Computed values

compound, system, theory, result
Hf0.5Zr0.5O2 (polar orthorhombic Pca2₁) doped with Sr on 3.12% of the cation sublattice and charge-balanced by vacancies on 1.56% of O sites, "(001) growth plane, -3% biaxial strain, disorder represented by a single quasi-random Zr16Hf15SrO63 supercell", r²SCAN+rVV10, average Bader charge per Sr atom 1.58 e; average Bader charge per Hf atom 2.72 e; average Bader charge per Zr atom 2.68 e; average Bader charge per O atom -1.35 e
ZrO2 (polar orthorhombic Pca2₁) doped with Sr on 3.12% of the cation sublattice and charge-balanced by vacancies on 1.56% of O sites, "(111) growth plane, +2% biaxial strain, disorder represented by a single quasi-random Zr31SrO63 supercell", r²SCAN+rVV10, average Bader charge per Sr atom 1.60 e; average Bader charge per Zr atom 2.69 e; average Bader charge per O atom -1.35 e
HfO2 (polar orthorhombic Pca2₁) doped with Sr on 3.12% of the cation sublattice and charge-balanced by vacancies on 1.56% of O sites, "coherent with the (001) plane of the polar phase at -2% biaxial strain, in its own most stable orientation, one SQS supercell (Hf31SrO63)", r²SCAN+rVV10, average Bader charge per Sr atom 1.59 e; average Bader charge per Hf atom 2.72 e; average Bader charge per O atom -1.37 e